Relaxed structures from a DFT study of Si substituting for Al at the coincidence interface of Al3Sc(111) with Si-terminated 3C-SiC(111)

They can include metastable forms and reference structures, such as a clean host or a free molecule. Learned potentials proposed many of the starting structures, and made any amorphous part.

A periodic cell (Al71C52Sc24Si53), relaxed in r2SCAN with the first 42 atoms held:
200
Lattice="11.5584 0 0 -5.7792 10.0099 0 -5.7792 3.3366 24.418" pbc="T T T"
Si -1.353 5.386 20.948
Si -3.546 7.731 20.938
Si -0.467 8.432 20.938
Si -5.741 10.021 20.948
Si -2.613 10.748 20.938
Si 0.468 11.504 20.948
Si 0.934 3.042 20.951
Si 4.047 3.822 20.981
Si -4.425 4.646 20.951
Si 1.764 6.127 20.981
Si -6.657 6.952 20.981
Si 2.645 9.213 20.951
Si -7.988 12.307 20.989
C -3.136 5.917 21.523
C -0.034 6.62 21.521
C -5.331 8.262 21.521
C -2.209 8.97 21.458
C 0.899 9.693 21.523
C -4.389 11.3 21.523
C -1.26 12.028 21.521
C -0.912 3.6 21.637
C 2.263 4.311 21.634
C -6.189 5.163 21.634
C 3.079 7.427 21.634
C -7.508 10.533 21.637
C -9.764 12.778 21.637
Sc -5.177 3.928 23.545
Al -2.055 3.921 23.535
Sc 0.688 4.052 23.545
Al -0.542 6.639 23.52
Al -5.061 8.692 23.52
Sc -7.916 8.92 23.545
Al -6.658 11.362 23.535
Al -9.471 11.628 23.535
Al -1.023 11.58 23.52
Al 3.391 4.073 23.639
Al -6.547 6.259 23.639
Al -3.393 6.317 23.55
Al 2.309 6.569 23.639
Al 0.681 9.271 23.55
Al -3.914 11.323 23.55
Sc -2.209 8.97 23.655
Al -0.743 1.42 1.52
Al 2.149 1.417 1.459
Al 5.043 1.486 1.452
Al 7.857 1.47 1.521
Sc 0.728 3.887 1.469
Al -2.178 4.009 1.522
Al 3.624 3.968 1.522
Sc 6.511 4.047 1.465
Al -0.755 6.44 1.453
Al 2.103 6.426 1.523
Al -3.619 6.511 1.462
Al 4.991 6.515 1.522
Al -5.126 8.982 1.453
Sc -2.206 8.973 1.497
Al 0.63 8.98 1.462
Sc 3.48 8.974 1.466
Al 0.694 2.288 3.85
Sc 3.588 2.291 3.824
Sc 9.354 2.303 3.812
Al 7.916 4.818 3.849
Sc 0.67 7.301 3.83
Sc 6.468 7.322 3.829
Al 2.112 9.809 3.849
Al 6.468 2.314 3.859
Al -0.751 4.797 3.863
Al 2.142 4.795 3.87
Al 5.023 4.818 3.868
Al -2.204 7.301 3.857
Al 3.561 7.302 3.871
Al -3.651 9.811 3.857
Al -0.752 9.812 3.853
Al 5.007 9.806 3.86
Al 5.018 3.129 6.229
Al 7.905 3.131 6.186
Al -0.758 3.153 6.184
Al 2.135 3.153 6.215
Al 0.682 5.645 6.243
Al 6.454 5.637 6.221
Sc -2.222 5.66 6.245
Al -3.653 8.147 6.226
Al -0.759 8.139 6.223
Al 2.138 8.136 6.224
Al 5.029 8.145 6.229
Sc 0.683 10.623 6.242
Al 3.583 10.643 6.183
Sc -5.067 10.652 6.232
Al -2.193 10.653 6.222
Sc 3.577 5.643 6.271
Al 7.919 1.439 8.533
Al -0.752 1.492 8.471
Al -2.23 3.989 8.523
Al 5.04 1.447 8.621
Al 2.17 1.502 8.6
Sc 6.449 3.926 8.58
Sc 0.658 3.987 8.628
Al 3.573 3.973 8.623
Al -3.688 6.483 8.647
Al -0.78 6.486 8.621
Al 2.126 6.483 8.633
Al 5.026 6.476 8.637
Al 0.712 8.949 8.644
Al -5.071 9.006 8.618
Sc -2.204 8.99 8.577
Sc 3.636 8.993 8.586
Sc -2.128 2.326 10.711
Al -0.923 4.862 10.949
Al -6.405 9.993 10.935
Al 6.549 2.172 10.959
Sc 3.611 2.321 10.992
Al -3.763 4.729 11.008
Al 4.98 4.797 10.978
Al 2.146 4.878 10.968
Sc 0.632 7.25 11.03
Al -2.313 7.327 10.965
Al 3.605 7.292 10.974
Sc -5.138 7.421 11.039
Al -0.696 9.748 10.962
Al 2.275 9.781 11.005
Al -3.607 9.93 10.97
Si 0.69 2.545 11.064
Si -2.226 2.289 13.405
Si 0.867 3.018 13.448
Si 4.012 3.854 13.43
Si -1.279 5.349 13.445
Si 1.81 6.131 13.431
Si 4.872 6.895 13.434
Si -3.468 7.646 13.426
Si -0.437 8.541 13.425
Si -5.816 9.96 13.437
Si -2.722 10.726 13.422
Si 0.453 11.586 13.45
Si -4.394 4.61 13.451
Si 2.647 9.255 13.451
C 4.418 2.036 14.011
C 2.225 4.332 14.046
C 0.03 6.694 14.002
C -5.303 8.157 13.996
C 7.56 2.826 14.108
C -0.863 3.569 14.098
C 5.348 5.117 14.059
C -3.049 5.876 14.078
C 3.115 7.429 14.062
C -2.212 8.971 14.061
C 0.883 9.788 14.082
C -7.562 10.488 14.102
C -4.475 11.241 14.065
Si 0.025 6.681 15.937
Si -5.312 8.172 15.934
Si -1.348 12.049 15.94
Si -3.992 2.808 15.973
Si -0.878 3.578 15.968
Si 2.225 4.35 15.954
Si 5.342 5.108 15.959
Si -3.079 5.876 15.964
Si 3.13 7.428 15.96
Si -2.211 8.969 15.954
Si 0.899 9.762 15.966
Si -7.546 10.504 15.969
Si -4.457 11.266 15.958
C -1.756 7.175 16.546
C -3.994 9.471 16.541
C -0.886 10.259 16.549
C 2.661 2.554 16.552
C 5.772 3.313 16.562
C -2.656 4.085 16.579
C 0.456 4.88 16.557
C 3.565 5.628 16.565
C -4.874 6.385 16.553
C 1.355 7.953 16.555
C -7.084 8.698 16.559
C 2.24 11.023 16.581
C -6.218 11.794 16.577
Si -1.768 7.174 18.443
Si -3.987 9.484 18.441
Si -0.876 10.25 18.445
Si 2.679 2.554 18.454
Si 5.783 3.306 18.458
Si -2.657 4.085 18.464
Si 0.447 4.878 18.456
Si 3.567 5.631 18.466
Si -4.88 6.401 18.455
Si 1.347 7.941 18.456
Si -7.082 8.712 18.456
Si 2.244 11.023 18.464
Si -6.216 11.798 18.463
C -3.554 7.685 19.032
C -0.425 8.448 19.034
C -2.652 10.775 19.033
C 0.891 3.086 19.063
C 4.015 3.839 19.079
C -4.445 4.586 19.064
C -1.339 5.37 19.053
C 1.793 6.142 19.079
C -6.66 6.914 19.078
C 2.704 9.224 19.064
C -5.762 10.015 19.053
C 0.472 11.522 19.054
C -7.989 12.306 19.091

A periodic cell (Al71C52Sc24Si53), relaxed in r2SCAN with the first 42 atoms held:
200
Lattice="11.5584 0 0 -5.7792 10.0099 0 -5.7792 3.3366 24.418" pbc="T T T"
Si -1.353 5.386 20.948
Si -3.546 7.731 20.938
Si -0.467 8.432 20.938
Si -5.741 10.021 20.948
Si -2.613 10.748 20.938
Si 0.468 11.504 20.948
Si 0.934 3.042 20.951
Si 4.047 3.822 20.981
Si -4.425 4.646 20.951
Si 1.764 6.127 20.981
Si -6.657 6.952 20.981
Si 2.645 9.213 20.951
Si -7.988 12.307 20.989
C -3.136 5.917 21.523
C -0.034 6.62 21.521
C -5.331 8.262 21.521
C -2.209 8.97 21.458
C 0.899 9.693 21.523
C -4.389 11.3 21.523
C -1.26 12.028 21.521
C -0.912 3.6 21.637
C 2.263 4.311 21.634
C -6.189 5.163 21.634
C 3.079 7.427 21.634
C -7.508 10.533 21.637
C -9.764 12.778 21.637
Sc -5.177 3.928 23.545
Al -2.055 3.921 23.535
Sc 0.688 4.052 23.545
Al -0.542 6.639 23.52
Al -5.061 8.692 23.52
Sc -7.916 8.92 23.545
Al -6.658 11.362 23.535
Al -9.471 11.628 23.535
Al -1.023 11.58 23.52
Al 3.391 4.073 23.639
Al -6.547 6.259 23.639
Al -3.393 6.317 23.55
Al 2.309 6.569 23.639
Al 0.681 9.271 23.55
Al -3.914 11.323 23.55
Sc -2.209 8.97 23.655
Al -0.745 1.428 1.525
Al 2.144 1.425 1.464
Al 5.038 1.496 1.454
Al 7.855 1.478 1.522
Sc 0.725 3.894 1.471
Al -2.181 4.016 1.524
Al 3.62 3.977 1.527
Sc 6.507 4.057 1.467
Al -0.759 6.448 1.454
Al 2.1 6.433 1.525
Al -3.624 6.522 1.464
Al 4.988 6.524 1.524
Al -5.13 8.991 1.456
Sc -2.21 8.982 1.498
Al 0.626 8.99 1.463
Sc 3.477 8.982 1.467
Sc 3.579 2.307 3.833
Sc 9.348 2.319 3.817
Sc 0.664 7.318 3.828
Sc 6.459 7.34 3.836
Al 0.688 2.304 3.857
Al 6.459 2.33 3.862
Al -0.757 4.812 3.864
Al 2.134 4.811 3.876
Al 5.012 4.837 3.873
Al 7.909 4.836 3.85
Al -2.211 7.322 3.859
Al 3.553 7.319 3.874
Al -3.661 9.83 3.862
Al -0.761 9.829 3.857
Al 2.106 9.826 3.854
Al 5 9.823 3.866
Al -0.765 3.178 6.193
Al 2.122 3.177 6.239
Al 5.009 3.156 6.235
Al 7.891 3.156 6.184
Sc -2.232 5.686 6.241
Al 0.669 5.67 6.236
Al 6.44 5.665 6.225
Al -3.666 8.177 6.23
Al -0.768 8.161 6.223
Al 2.123 8.158 6.227
Al 5.014 8.174 6.235
Sc 0.672 10.647 6.25
Al -2.206 10.671 6.229
Al 3.574 10.672 6.191
Sc 3.562 5.667 6.28
Sc -5.081 10.68 6.252
Al -0.74 1.546 8.538
Al 7.914 1.471 8.535
Al -2.268 4.017 8.487
Al 5.029 1.468 8.63
Al 3.561 3.999 8.637
Sc 6.435 3.955 8.582
Sc 0.612 4.078 8.636
Al -3.727 6.522 8.638
Al -0.82 6.526 8.599
Al 2.113 6.513 8.648
Al 5.006 6.51 8.642
Al -5.088 9.049 8.636
Sc -2.214 9.005 8.579
Sc 3.619 9.026 8.58
Al 2.147 1.551 8.651
Al 0.701 8.972 8.658
Sc -2.19 2.43 10.725
Al 6.545 2.197 10.948
Al -2.36 7.324 10.946
Al -6.481 10.02 10.948
Sc 3.69 2.324 11.036
Al 0.691 2.483 11.012
Al -3.8 4.812 10.996
Si -1.07 4.93 10.987
Al 2.19 4.882 10.982
Al 4.968 4.857 10.979
Sc 0.569 7.188 11.036
Al 3.571 7.333 10.979
Al -0.704 9.73 10.969
Al 2.25 9.799 11.009
Al -3.611 9.961 10.962
Sc -5.173 7.474 11.055
Si -2.211 2.268 13.409
Si 4.01 3.856 13.442
Si -4.387 4.592 13.442
Si -1.262 5.311 13.431
Si 1.821 6.115 13.432
Si 4.878 6.882 13.43
Si -3.46 7.63 13.415
Si -0.438 8.531 13.417
Si 2.653 9.243 13.447
Si -5.807 9.953 13.438
Si -2.727 10.713 13.423
Si 0.451 11.576 13.443
Si 0.888 3.01 13.459
C 4.415 2.029 14.002
C 0.032 6.674 13.979
C -5.296 8.146 13.986
C 7.563 2.809 14.104
C -0.854 3.557 14.103
C 2.233 4.329 14.068
C 5.356 5.107 14.06
C -3.034 5.856 14.062
C 3.12 7.418 14.058
C -2.21 8.959 14.059
C 0.884 9.776 14.075
C -7.556 10.475 14.103
C -4.468 11.226 14.08
Si 0.027 6.67 15.928
Si -5.307 8.164 15.929
Si -1.347 12.042 15.938
Si -3.991 2.797 15.97
Si -0.874 3.568 15.97
Si 2.23 4.346 15.964
Si 5.348 5.101 15.959
Si -3.072 5.864 15.954
Si 3.134 7.42 15.958
Si -2.209 8.96 15.952
Si 0.901 9.754 15.961
Si -7.543 10.495 15.97
Si -4.453 11.256 15.965
C -4.867 6.378 16.547
C -1.752 7.166 16.54
C 1.356 7.944 16.548
C -3.991 9.46 16.544
C -0.884 10.253 16.545
C 2.664 2.546 16.556
C 5.774 3.304 16.56
C -2.654 4.076 16.577
C 0.458 4.874 16.559
C 3.571 5.623 16.569
C -7.08 8.69 16.556
C 2.242 11.014 16.579
C -6.215 11.786 16.579
Si -1.766 7.168 18.44
Si -3.985 9.478 18.442
Si -0.875 10.245 18.443
Si 2.681 2.549 18.456
Si 5.785 3.301 18.457
Si -2.657 4.08 18.463
Si 0.448 4.874 18.457
Si 3.571 5.628 18.468
Si -4.876 6.397 18.452
Si 1.348 7.935 18.453
Si -7.079 8.707 18.455
Si 2.245 11.017 18.463
Si -6.215 11.794 18.464
C -3.551 7.679 19.032
C -0.424 8.444 19.032
C -2.65 10.771 19.033
C 0.892 3.083 19.063
C 4.017 3.835 19.08
C -4.444 4.583 19.062
C -1.339 5.366 19.052
C 1.795 6.139 19.079
C -6.657 6.911 19.078
C 2.705 9.219 19.061
C -5.761 10.01 19.053
C 0.473 11.518 19.053
C -7.988 12.302 19.091

A periodic cell (Al71C52Sc24Si53), relaxed in r2SCAN with the first 42 atoms held:
200
Lattice="11.5584 0 0 -5.7792 10.0099 0 -5.7792 3.3366 24.418" pbc="T T T"
Si -1.353 5.386 20.948
Si -3.546 7.731 20.938
Si -0.467 8.432 20.938
Si -5.741 10.021 20.948
Si -2.613 10.748 20.938
Si 0.468 11.504 20.948
Si 0.934 3.042 20.951
Si 4.047 3.822 20.981
Si -4.425 4.646 20.951
Si 1.764 6.127 20.981
Si -6.657 6.952 20.981
Si 2.645 9.213 20.951
Si -7.988 12.307 20.989
C -3.136 5.917 21.523
C -0.034 6.62 21.521
C -5.331 8.262 21.521
C -2.209 8.97 21.458
C 0.899 9.693 21.523
C -4.389 11.3 21.523
C -1.26 12.028 21.521
C -0.912 3.6 21.637
C 2.263 4.311 21.634
C -6.189 5.163 21.634
C 3.079 7.427 21.634
C -7.508 10.533 21.637
C -9.764 12.778 21.637
Sc -5.177 3.928 23.545
Al -2.055 3.921 23.535
Sc 0.688 4.052 23.545
Al -0.542 6.639 23.52
Al -5.061 8.692 23.52
Sc -7.916 8.92 23.545
Al -6.658 11.362 23.535
Al -9.471 11.628 23.535
Al -1.023 11.58 23.52
Al 3.391 4.073 23.639
Al -6.547 6.259 23.639
Al -3.393 6.317 23.55
Al 2.309 6.569 23.639
Al 0.681 9.271 23.55
Al -3.914 11.323 23.55
Sc -2.209 8.97 23.655
Al -0.742 1.412 1.521
Al 2.149 1.409 1.46
Al 5.039 1.479 1.454
Al 7.857 1.462 1.521
Sc 0.727 3.878 1.467
Al -2.178 4.001 1.525
Al 3.623 3.961 1.523
Sc 6.51 4.04 1.469
Al -0.757 6.432 1.456
Al 2.102 6.417 1.524
Al -3.619 6.503 1.466
Al 4.99 6.506 1.524
Al -5.127 8.973 1.453
Sc -2.207 8.964 1.497
Al 0.628 8.973 1.464
Sc 3.478 8.966 1.465
Al 0.696 2.272 3.849
Sc 3.586 2.276 3.83
Sc 9.352 2.285 3.813
Sc 0.668 7.287 3.83
Sc 6.467 7.308 3.831
Al 2.111 9.793 3.849
Al 6.464 2.299 3.859
Al -0.755 4.783 3.868
Al 2.139 4.78 3.871
Al 5.021 4.805 3.873
Al 7.918 4.806 3.858
Al -2.206 7.28 3.868
Al 3.559 7.288 3.872
Al -3.652 9.796 3.859
Al -0.759 9.795 3.857
Al 5.006 9.789 3.859
Al -0.761 3.113 6.174
Al 2.135 3.134 6.226
Al 5.017 3.116 6.237
Al 7.905 3.097 6.175
Al 0.678 5.631 6.229
Al 6.452 5.62 6.223
Al -3.653 8.126 6.229
Al -0.766 8.113 6.224
Al 2.132 8.112 6.223
Al 5.03 8.123 6.228
Sc -5.068 10.634 6.24
Al -2.198 10.632 6.226
Sc 0.676 10.602 6.24
Al 3.582 10.615 6.176
Sc -2.224 5.607 6.296
Sc 3.573 5.624 6.275
Al 7.908 1.384 8.502
Al -0.73 1.452 8.495
Si -2.228 3.942 8.477
Al 5.032 1.434 8.625
Al 2.154 1.503 8.642
Sc 6.511 3.902 8.572
Sc 0.587 4.001 8.571
Al 3.574 3.954 8.637
Al 5.028 6.448 8.639
Al -0.793 6.479 8.636
Al 2.125 6.455 8.638
Al 0.704 8.916 8.646
Al -5.074 8.986 8.626
Sc -2.208 8.964 8.575
Sc 3.63 8.964 8.579
Al -3.695 6.473 8.659
Sc -2.209 2.348 10.625
Al 6.546 2.155 10.938
Al -0.945 4.818 10.947
Al -6.461 9.962 10.943
Sc 3.679 2.285 11.042
Al 0.663 2.443 11
Al -3.773 4.734 11.026
Al 2.141 4.825 10.971
Al 4.988 4.784 10.971
Sc 0.617 7.204 11.043
Al -2.322 7.293 10.97
Al 3.593 7.261 10.98
Sc -5.146 7.401 11.04
Al -0.696 9.71 10.96
Al 2.263 9.75 11.002
Al -3.607 9.908 10.964
Si -2.213 2.304 13.369
Si 0.884 3.035 13.448
Si 4.01 3.875 13.436
Si -1.273 5.368 13.443
Si 1.817 6.141 13.44
Si 4.871 6.908 13.441
Si -3.472 7.652 13.427
Si -0.437 8.55 13.426
Si 2.65 9.265 13.449
Si -5.812 9.972 13.44
Si -2.731 10.726 13.424
Si 0.452 11.596 13.439
Si -4.401 4.623 13.456
C 4.412 2.046 13.995
C 0.034 6.708 14.002
C -5.303 8.168 14
C 7.563 2.835 14.092
C -0.861 3.583 14.09
C 2.232 4.351 14.062
C 5.347 5.13 14.067
C -3.049 5.886 14.079
C 3.116 7.442 14.067
C -2.213 8.976 14.061
C 0.883 9.799 14.077
C -7.561 10.505 14.091
C -4.472 11.247 14.075
Si 0.027 6.689 15.937
Si -5.311 8.181 15.936
Si -1.349 12.056 15.934
Si -3.99 2.814 15.963
Si -0.879 3.586 15.961
Si 2.228 4.362 15.961
Si 5.342 5.117 15.963
Si -3.078 5.883 15.964
Si 3.131 7.438 15.963
Si -2.212 8.975 15.955
Si 0.9 9.771 15.962
Si -7.545 10.516 15.961
Si -4.456 11.272 15.962
C -1.754 7.181 16.547
C -3.993 9.476 16.546
C -0.886 10.267 16.545
C 2.663 2.561 16.553
C 5.773 3.318 16.557
C -2.656 4.091 16.576
C 0.456 4.888 16.557
C 3.567 5.638 16.571
C -4.873 6.393 16.555
C 1.356 7.962 16.556
C -7.084 8.709 16.558
C 2.24 11.031 16.576
C -6.218 11.802 16.575
Si -1.767 7.178 18.443
Si -3.987 9.488 18.443
Si -0.876 10.254 18.443
Si 2.681 2.558 18.455
Si 5.784 3.309 18.456
Si -2.658 4.088 18.462
Si 0.447 4.882 18.456
Si 3.569 5.636 18.469
Si -4.879 6.406 18.456
Si 1.348 7.946 18.456
Si -7.081 8.718 18.456
Si 2.244 11.027 18.461
Si -6.216 11.803 18.461
C -3.553 7.688 19.034
C -0.425 8.452 19.034
C -2.651 10.778 19.034
C 0.892 3.09 19.063
C 4.016 3.842 19.079
C -4.445 4.589 19.063
C -1.34 5.373 19.053
C 1.793 6.146 19.08
C -6.659 6.919 19.079
C 2.704 9.229 19.063
C -5.762 10.019 19.053
C 0.473 11.526 19.053
C -7.989 12.309 19.09

A periodic cell (Al71C52Sc24Si53), relaxed in r2SCAN with the first 42 atoms held:
200
Lattice="11.5584 0 0 -5.7792 10.0099 0 -5.7792 3.3366 24.418" pbc="T T T"
Si -1.353 5.386 20.948
Si -3.546 7.731 20.938
Si -0.467 8.432 20.938
Si -5.741 10.021 20.948
Si -2.613 10.748 20.938
Si 0.468 11.504 20.948
Si 0.934 3.042 20.951
Si 4.047 3.822 20.981
Si -4.425 4.646 20.951
Si 1.764 6.127 20.981
Si -6.657 6.952 20.981
Si 2.645 9.213 20.951
Si -7.988 12.307 20.989
C -3.136 5.917 21.523
C -0.034 6.62 21.521
C -5.331 8.262 21.521
C -2.209 8.97 21.458
C 0.899 9.693 21.523
C -4.389 11.3 21.523
C -1.26 12.028 21.521
C -0.912 3.6 21.637
C 2.263 4.311 21.634
C -6.189 5.163 21.634
C 3.079 7.427 21.634
C -7.508 10.533 21.637
C -9.764 12.778 21.637
Sc -5.177 3.928 23.545
Al -2.055 3.921 23.535
Sc 0.688 4.052 23.545
Al -0.542 6.639 23.52
Al -5.061 8.692 23.52
Sc -7.916 8.92 23.545
Al -6.658 11.362 23.535
Al -9.471 11.628 23.535
Al -1.023 11.58 23.52
Al 3.391 4.073 23.639
Al -6.547 6.259 23.639
Al -3.393 6.317 23.55
Al 2.309 6.569 23.639
Al 0.681 9.271 23.55
Al -3.914 11.323 23.55
Sc -2.209 8.97 23.655
Al -0.745 1.414 1.525
Al 2.144 1.411 1.464
Al 5.038 1.48 1.456
Al 7.855 1.464 1.523
Sc 0.725 3.879 1.469
Al -2.181 4.001 1.524
Al 3.619 3.961 1.524
Sc 6.507 4.041 1.468
Al -0.758 6.434 1.452
Al 2.097 6.42 1.521
Al -3.622 6.506 1.46
Al 4.986 6.509 1.521
Al -5.131 8.977 1.452
Sc -2.211 8.968 1.497
Al 0.626 8.976 1.462
Sc 3.475 8.969 1.466
Sc 3.579 2.279 3.832
Sc 9.347 2.29 3.818
Al 7.911 4.807 3.848
Sc 0.663 7.291 3.828
Sc 6.461 7.31 3.82
Al 0.688 2.268 3.863
Al 6.46 2.301 3.863
Al -0.757 4.784 3.863
Al 2.132 4.782 3.871
Al 5.014 4.807 3.868
Al -2.211 7.292 3.854
Al 3.552 7.292 3.867
Al -3.663 9.802 3.863
Al -0.763 9.799 3.857
Al 2.108 9.797 3.853
Al 5.004 9.796 3.865
Al -0.765 3.133 6.189
Al 2.123 3.132 6.222
Al 5.006 3.114 6.233
Al 7.895 3.115 6.187
Sc -2.23 5.646 6.239
Al 0.671 5.638 6.229
Al 6.443 5.624 6.213
Al -3.666 8.118 6.204
Al -0.772 8.125 6.226
Al 2.129 8.122 6.228
Al 5.018 8.115 6.208
Al -2.208 10.633 6.226
Sc 0.671 10.608 6.244
Al 3.579 10.624 6.189
Sc 3.563 5.626 6.27
Sc -5.077 10.606 6.295
Al 7.91 1.412 8.523
Al -0.739 1.5 8.533
Al -2.248 3.973 8.518
Al 5.018 1.418 8.624
Sc 6.434 3.909 8.575
Sc 0.644 4.01 8.576
Al 3.562 3.957 8.632
Al -3.701 6.449 8.616
Al 5.012 6.442 8.61
Al -0.801 6.48 8.62
Al 2.12 6.479 8.63
Al 0.696 8.926 8.643
Si -5.091 8.989 8.611
Sc -2.289 8.967 8.57
Sc 3.689 8.974 8.576
Al 2.143 1.515 8.66
Sc -2.212 2.294 10.718
Al 6.53 2.141 10.939
Al -0.94 4.813 10.936
Sc -5.14 7.424 10.925
Al -6.442 9.963 10.945
Sc 3.67 2.289 11.032
Al 0.672 2.443 11.001
Al -3.782 4.728 11
Al 2.145 4.84 10.976
Al 4.977 4.796 10.979
Sc 0.622 7.213 11.033
Al -2.332 7.294 10.958
Al 3.602 7.266 10.97
Al -0.712 9.706 10.954
Al 2.251 9.732 10.989
Al -3.601 9.91 10.982
Si -2.209 2.301 13.407
Si 4.016 3.873 13.433
Si -1.274 5.355 13.439
Si 1.821 6.137 13.433
Si 4.888 6.912 13.422
Si -3.478 7.65 13.412
Si -0.433 8.545 13.421
Si 2.657 9.263 13.448
Si -5.809 9.978 13.448
Si -2.724 10.727 13.425
Si 0.46 11.593 13.442
Si 0.891 3.032 13.452
Si -4.387 4.611 13.45
C 4.419 2.045 13.997
C 0.035 6.701 13.995
C -5.3 8.173 14.004
C 7.565 2.831 14.106
C -0.854 3.581 14.102
C 2.238 4.349 14.062
C 5.358 5.13 14.055
C -3.047 5.882 14.072
C 3.125 7.439 14.056
C -2.21 8.972 14.056
C 0.889 9.794 14.073
C -7.556 10.499 14.103
C -4.467 11.246 14.078
Si 0.029 6.686 15.933
Si -5.308 8.182 15.937
Si -1.345 12.055 15.935
Si -3.989 2.813 15.971
Si -0.873 3.586 15.969
Si 2.232 4.36 15.96
Si 5.348 5.117 15.957
Si -3.076 5.882 15.959
Si 3.137 7.435 15.958
Si -2.209 8.972 15.951
Si 0.904 9.768 15.961
Si -7.542 10.511 15.971
Si -4.452 11.271 15.964
C -1.752 7.179 16.544
C -3.989 9.476 16.546
C -0.883 10.265 16.543
C 2.666 2.56 16.554
C 5.775 3.318 16.558
C -2.653 4.091 16.578
C 0.461 4.888 16.559
C 3.572 5.637 16.568
C -4.87 6.392 16.553
C 1.359 7.959 16.551
C -7.081 8.705 16.561
C 2.242 11.028 16.58
C -6.214 11.8 16.579
Si -1.766 7.176 18.442
Si -3.984 9.487 18.443
Si -0.874 10.253 18.442
Si 2.683 2.557 18.455
Si 5.785 3.309 18.456
Si -2.656 4.088 18.463
Si 0.449 4.882 18.456
Si 3.572 5.636 18.467
Si -4.877 6.405 18.454
Si 1.35 7.944 18.454
Si -7.08 8.716 18.457
Si 2.245 11.026 18.463
Si -6.214 11.802 18.464
C -3.551 7.687 19.033
C -0.424 8.451 19.032
C -2.649 10.778 19.034
C 0.893 3.089 19.063
C 4.017 3.842 19.08
C -4.444 4.589 19.063
C -1.338 5.373 19.053
C 1.795 6.145 19.079
C -6.657 6.918 19.08
C 2.705 9.227 19.064
C -5.76 10.018 19.053
C 0.473 11.525 19.053
C -7.988 12.308 19.091
